Simulation summary

We ran PBEsol on the (100) facet of KHS (P21/m) (8.4 Å thick) and found that its surface energy is 0.23 J/m2.

When a N-for-O substitution in normal spinel Zn2SnO4 (Fd-3m) (with 12.5% nitrogen) is calculated with BLYP+D3, the net spin moment of the cell is 1 μB and the largest spin moment on one atom is 0.582 μB.

When the (11-20) facet of SnGeSeTe (R3m) (4.2 Å thick) is calculated with MS2 (remark: doubtful: it includes the strain energy of another functional's geometry), the surface energy is 0.24 J/m2.

When Ni4Mn3Al (Im-3m) is calculated with WC, the density of states within about 0.4 eV of the Fermi level is 0.798 states/eV per atom, the spin polarisation near the Fermi level is -32.39 % and the largest spin moment on one atom is 3.339 μB.

When the (110) surface of FePt2Ni (Pmmm) (6.5 Å film) is calculated with optB88-vdW, the magnetic moment is 1.13 μB/atom.

When ordered Sn0.5Si0.5C (I-42d) is calculated with HSE06@PBE, the computed smallest direct gap is 2.090 eV.

We ran PBEsol on a (110) film of HgS (about 10 Å thick, with Se for the outermost S) and found that its computed smallest direct gap is 0.408 eV.

We ran RPBE on Pd3IrCo6 (Pm) (remark: doubtful: it includes the strain energy of another functional's geometry) and found that its formation energy is 0.14 eV/atom.

We ran AM05 on the (111) facet of fcc Ag (7.2 Å thick) and found that its computed band gap is 0.00 eV. In experiments on bulk Ag (Fm-3m), the band gap is 0 eV (a metal, no gap).

We ran RPBE on a Ga-for-Al substitution (next to 9 Al and 5 Ru) in Ru2Al3 (I4/mmm) (with 16.7% gallium) and found that its density of states within about 0.4 eV of the Fermi level is 0.356 states/eV per atom.

We ran r2SCAN on a neutral vacancy on the Te sublattice (site 3 of 5) in ordered Mg0.4Cd0.6Te (Cm) (30-atom supercell, elemental reference states) and found that its formation energy is 4.16 eV.

When Ga substituting for Sn in SnSiGe2 (R3m) (1 in 7) is calculated with PBE, the density of states within about 0.4 eV of the Fermi level is 0.119 states/eV per atom.

When Hf substituting for Cr in CrH2 (Fm-3m) (1 in 8) is calculated with PBEsol (remark: not the ground state; doubtful), the net spin moment of the cell is 6.795 μB.

When WReS2Se2 (Pm) is calculated with r2SCAN+rVV10 (remark: doubtful: it includes the strain energy of another functional's geometry), the formation energy is -0.52 eV/atom.

When Ba2SeSO6 (Pm) is calculated with PBEsol, the formation energy is -2.16 eV/atom.

We ran PET-OMat-S (machine-learned potential) on an Y-for-Sr substitution in SrAl4 (I4/mmm) (site fraction 1/5) and found that its substitution energy is 0.07 eV.

When the (110) facet of TaVC2 (P4/mmm) (4.4 Å thick) is calculated with PBE, the surface energy is 1.53 J/m2.

When rock-salt TaC (Fm-3m) is calculated with PBE, the bulk modulus is 328 GPa. When it is measured, the bulk modulus is 283 GPa (rock salt, single crystal, from measured single-crystal elastic constants).

When the (11-20) surface of PtAu (P-6m2) (6.9 Å film) is calculated with LDA, the surface energy is 2.21 J/m2.

We ran PBEsol on an As-for-Se substitution in Sn3SeTe2 (P-3m1) (site fraction 1/4) and found that its computed gap between filled and empty levels is 0.000 eV.

We ran PBEsol on an Al-for-Si substitution (next to 4 Si) in GeSi2 (P3m1) (site fraction 1/16) and found that its substitution energy is 0.85 eV.

When the (010) facet of PtNiGe2 (P21/c) (11.9 Å thick) is calculated with r2SCAN, the density of states within about 0.2 eV of the Fermi level is 0.327 states/eV per atom.

When a neutral Si vacancy in LaScSi2O7 (C2) (33-atom cell, from the pure elements) is calculated with MACE-MPA-0+D3(BJ) (machine-learned potential), the formation energy is 12.24 eV.

When the (0001) facet of Mn3Sn (P63/mmc) (6.5 Å thick) is calculated with r2SCAN, the magnetic moment is 2.81 μB/atom.

When a Ni-for-Mn substitution in Li3MnO2F2 (Cmmm) (site fraction 1/4) is calculated with PBEsol, the lattice constant a is 5.675 Å, the lattice constant b is 8.671 Å, the lattice constant c is 2.775 Å, the mean distance from the doped site to its 4 nearest neighbours is 1.880 Å and the change in volume per atom is -1.268 %.

We ran BLYP on the (010) facet of Si2C (C2221) (3.7 Å thick) (remark: doubtful: it includes the strain energy of another functional's geometry) and found that its surface energy is 0.52 J/m2.

We ran PBE on the (100) facet of Zr2N (P42/mnm) (10.7 Å thick) and found that its work function is 2.52 eV.

When a 2D form of SnPtS2SeTe (Pm) (1 monolayer) is calculated with PBE+D3(BJ), the mean distance to the nearest neighbour is 2.534 Å, the height between the outermost atoms is 3.276 Å, the lattice constant a is 3.754 Å and the lattice constant b is 12.88 Å.

When Pb6S5Se (P-3m1) is calculated with PBEsol, the formation energy is -0.55 eV/atom.

When Ga3AlP2As2 (Cm) is calculated with MS2 (remark: doubtful: it includes the strain energy of another functional's geometry), the formation energy is -0.45 eV/atom.

We ran PBEsol on the (11-20) surface of InGaN2 (P3m1) (10.1 Å film) and found that its surface energy is 1.36 J/m2.

We ran PET-OMat-S+D3(BJ) (machine-learned potential) on a Nb-for-Mo substitution in WMoSSe3 (P3m1) (site fraction 1/4) and found that its substitution energy is -0.65 eV.